Calculated properties

Task: estimate the DFT-PBE result for the (100) tetragonal FeNi$_3$ surface in I4/mmm (film 7.1 angstroms in thickness).
Answer: surface energy per unit area 2.3 J m-2

Task: estimate the DFT-r2SCAN result for the (001) surface of wilkmanite (trinickel tetraselenide) (film 15.8 angstroms in thickness).
Answer: surface energy per unit area 0.9 J m-2